First-principles data

Compound	Space group	Case	Method	E(ε) − E(0) [meV/atom]	σ (uniaxial, tension positive) [GPa]
hexagonal CP2Sr2Y2	P-6m2, #187	uniaxial strain ∥ [1-100]: +3%	PET-MAD-S 1.6 (machine-learned potential)	5.278	2.113